First-principles data

[HSE06] Cd5S3Te2 [Cm], neutral Cd-on-Te antisite (site 1 of 2), 30-atom cell: mean outward shift of the defect site's first shell of neighbours = -0.067 Å, largest shift of a host atom = 0.740 Å
[r²SCAN] tetragonal Ca2Zn4AlGe3 [P-4m2, tetragonal], neutral germanium vacancy (V(Ge)) (4-fold site), calculated in a cell of 40 atoms: mean outward shift of the defect site's first shell of neighbours = -0.061 Å, largest shift of a host atom = 0.099 Å
[r²SCAN] monoclinic SrSe2 [C2/c, monoclinic], neutral strontium vacancy (V(Sr)), calculated in a cell of 24 atoms: mean outward shift of the defect site's first shell of neighbours = 0.003 Å, largest shift of a host atom = 0.121 Å
[r²SCAN] Ba2CuGe3 [Fmmm], neutral Ge vacancy (site 2 of 2), 24-atom cell: mean outward shift of the defect site's first shell of neighbours = 0.158 Å, largest shift of a host atom = 0.377 Å
[r²SCAN] tetragonal Ca8As5S [I-4, tetragonal], neutral arsenic vacancy (V(As)) (site 2 of 2), calculated in a cell of 28 atoms: mean outward shift of the defect site's first shell of neighbours = 0.121 Å, largest shift of a host atom = 0.209 Å
[r²SCAN] cubic Ru3Ge7 [Im-3m, cubic], neutral germanium vacancy (V(Ge)) (7-fold site), calculated in a cell of 40 atoms: mean outward shift of the defect site's first shell of neighbours = 0.020 Å, largest shift of a host atom = 0.322 Å
[HSE06] monoclinic Zn8S5Te3 [Cm, monoclinic], neutral tellurium vacancy (V(Te)) (site 2 of 3), calculated in a cell of 32 atoms: mean outward shift of the defect site's first shell of neighbours = -0.296 Å, largest shift of a host atom = 0.738 Å
[HSE06] tetragonal Zn4S2SeTe [P-4m2, tetragonal], neutral selenium-on-tellurium antisite (Se(Te)), calculated in a cell of 32 atoms: mean outward shift of the defect site's first shell of neighbours = -0.124 Å, largest shift of a host atom = 0.125 Å